Calculated properties

With optB88-vdW, we obtain for intermetallic RuCu2Al6 [P-3m1] (remark: doubtful) an electronic DOS in a window of about ±0.2 eV centered on the Fermi energy of 0.379 states/eV per atom.

Calculations on a (100) slab of barium manganese carbide BaMn2C2 [I4/mmm] (8.9 Å slab) with optPBE-vdW yield an electronic DOS in a window of about ±0.2 eV centered on the Fermi energy of 0.752 states/eV per atom, a spin polarization ratio near the Fermi energy of -33.14 % and a maximum site-projected spin moment of 1.503 μ_B.